Relaxed structures from a DFT study of Zn2SnO4 (P4122) with Ce on 6.25% of the Zn sites (1.5×10²¹ cm⁻³); periodic array of neutral dopants, site beside 4 O, at the undoped r2SCAN lattice

They can include metastable forms, forms that only their symmetry keeps from distorting, and reference structures, such as a clean host or a free molecule. Many lattices were held, and may come from another functional.

A doped cell (CeSn8Zn15O32, net moment 0.9 μB), relaxed in r2SCAN on the undoped crystal's lattice:
{"group": "C2", "cell": {"a": 12.266, "b": 12.266, "c": 10.575, "beta": 125.45}, "sites": [["Ce", "2a", 0, 0.0936, 0], ["O", "4c", 0.1076, 0.3737, 0.7387], ["O", "4c", 0.1101, 0.8687, 0.7392], ["O", "4c", 0.1174, 0.7606, 0.4882], ["O", "4c", 0.1177, 0.5022, 0.9928], ["O", "4c", 0.1183, 0.6288, 0.2441], ["O", "4c", 0.1185, 0.2644, 0.4953], ["O", "4c", 0.1189, 0.8784, 0.2514], ["O", "4c", 0.1189, 0.1287, 0.7562], ["O", "4c", 0.1194, 0.4969, 0.4917], ["O", "4c", 0.1196, 0.6288, 0.7628], ["O", "4c", 0.1202, 0.9925, 0.4993], ["O", "4c", 0.1205, 0.7379, 0.993], ["O", "4c", 0.1222, 0.1264, 0.2644], ["O", "4c", 0.1241, 0.3706, 0.2571], ["O", "4c", 0.1283, 0.2386, 0.9864], ["O", "4c", 0.1424, 0.9903, 0.9864], ["Sn", "2b", 0, 0.3875, 0.5], ["Sn", "2b", 0, 0.8778, 0.5], ["Sn", "4c", 0.0081, 0.2521, 0.2562], ["Sn", "4c", 0.0088, 0.7511, 0.2479], ["Sn", "4c", 0.2424, 0.6154, 0.0043], ["Zn", "2a", 0, 0.6125, 0], ["Zn", "4c", 0.0064, 0, 0.265], ["Zn", "4c", 0.0159, 0.5006, 0.2501], ["Zn", "4c", 0.1799, 0.628, 0.6207], ["Zn", "4c", 0.1859, 0.1274, 0.6211], ["Zn", "4c", 0.1893, 0.3724, 0.1252], ["Zn", "4c", 0.196, 0.8661, 0.1323], ["Zn", "4c", 0.2495, 0.8881, 0.4985]]}

A doped cell (CeSn8Zn15O32, net moment 1 μB), relaxed in r2SCAN on the undoped crystal's lattice:
{"group": "C2", "cell": {"a": 19.289, "b": 8.673, "c": 8.673, "beta": 116.72}, "sites": [["Ce", "2b", 0, 0.0609, 0.5], ["O", "4c", 0.0554, 0.9457, 0.9378], ["O", "4c", 0.057, 0.4414, 0.4484], ["O", "4c", 0.0581, 0.6871, 0.6772], ["O", "4c", 0.0595, 0.1771, 0.1861], ["O", "4c", 0.0659, 0.4396, 0.936], ["O", "4c", 0.0691, 0.6992, 0.1974], ["O", "4c", 0.0723, 0.2141, 0.7218], ["O", "4c", 0.0746, 0.9191, 0.4275], ["O", "4c", 0.1843, 0.4273, 0.8214], ["O", "4c", 0.1852, 0.1928, 0.0584], ["O", "4c", 0.1856, 0.9196, 0.3125], ["O", "4c", 0.1856, 0.6854, 0.5516], ["O", "4c", 0.1883, 0.9485, 0.811], ["O", "4c", 0.1901, 0.1795, 0.5852], ["O", "4c", 0.1905, 0.6786, 0.0785], ["O", "4c", 0.1913, 0.4432, 0.3138], ["Sn", "4c", 0.0642, 0.4543, 0.7008], ["Sn", "4c", 0.0666, 0.9416, 0.1875], ["Sn", "4c", 0.1897, 0.6776, 0.3221], ["Sn", "4c", 0.1912, 0.1835, 0.8313], ["Zn", "2a", 0, 0.5681, 0], ["Zn", "4c", 0.0628, 0.2061, 0.9564], ["Zn", "4c", 0.065, 0.6879, 0.4443], ["Zn", "4c", 0.1254, 0.8124, 0.8791], ["Zn", "4c", 0.1262, 0.3128, 0.38], ["Zn", "4c", 0.1877, 0.4268, 0.0758], ["Zn", "4c", 0.1912, 0.9193, 0.5789], ["Zn", "4c", 0.2496, 0.5582, 0.7504]]}
